## fluorite CaF₂(110) on top of trigonal Si₃N₄(10-10)
r²SCAN+rVV10 results
work of separation per unit area: 1.74 J/m²
minimum distance across the interface d_min: 1.62 angstrom
interface dipole: -1.29 eV

## orthorhombic VB(010) on top of cubic CdSe(110)
r²SCAN+rVV10 results
remark: this method failed a lab check: work of separation
work of separation per unit area: 2.11 J/m²

## HfW2 on GaAs(110)
r2SCAN meta-GGA results
interface energy E_int: 0.70 J/m²

## R3c LiTaO3(11-20) on R3c ZnSnO3(11-20)
r²SCAN+rVV10 results
work of separation per unit area: 3.37 J/m²
minimum distance across the interface d_min: 1.95 angstrom
interface dipole: -0.45 eV